We ran DFT (PBE) on the Li3In(110) surface (Fm-3m) (9.4 Å film) and found that its work function φ is 3.60 eV.
When the CdZn2SeTe2(11-20) surface (P3m1) (8.5 Å film) is calculated with HSE06 hybrid DFT, the IP is 5.90 eV.